Calculated properties

Within GGA-PBEsol, SnGeSi2O8 in Pm (superlattice with a 2 + 2 repeat) is found to have an average distance from Sn to its 6 nearest neighbors of 2.011 angstrom and an average distance from Ge to its 6 nearest neighbors of 1.909 angstrom.
Within GGA-PBEsol, Pd2SnPtTe4 in P-1 (superlattice with a 2 + 2 repeat) is found to have an average distance from Sn to its 6 nearest neighbors of 2.907 angstrom.
PdSnTe2 in P21/m was studied in GGA-PBEsol, where its average distance from Sn to its 6 nearest neighbors equals 3.021 angstrom.
Within GGA-PBE, Mg3Sn3S4Se2 in P2/m (1 + 1 superlattice) is found to have an average distance from Sn to its 6 nearest neighbors of 2.834 angstrom and an average distance from Mg to its 6 nearest neighbors of 2.834 angstrom.
Within r2SCAN meta-GGA, Cd2Sn2SSe2Te in Pmm2 (2 + 2 superlattice) (remark: doubtful: the cells may differ in a second way, such as a distortion that only some of them made, so their differences needn't come from the stated change) is found to have an average distance from Sn to its 6 nearest neighbors of 3.002 angstrom and an average distance from Cd to its 6 nearest neighbors of 2.917 angstrom.